Calculated properties

Crystal & System & Functional & Remark & Net s spin on the atom (in its PAW sphere) [electrons] & Net p spin on the atom (in its PAW sphere) [electrons] & Net d spin on the atom (in its PAW sphere) [electrons] \\
\hline
a-InGaZnO$_{4}$ (cooling rate 270 K/ps) & Zn atom (neighbours O at 1.95, 2.07, 2.09 and 2.11 Å; nearest metal Zn at 2.75 Å; 2.35 Å from the defect) at an O vacancy (charge +1; the missing O was bonded to 2 In, 1 Ga and 1 Zn; nearest metals In at 1.9 Å, Zn at 2.3 Å, In at 2.8 Å, Ga at 3.3 Å and Ga at 3.4 Å) & r²SCAN & a learned potential made the glass; it may ionize in a larger cell; this form is never the stable one in HSE06 & 0.010 & 0.008 & 0.006 \\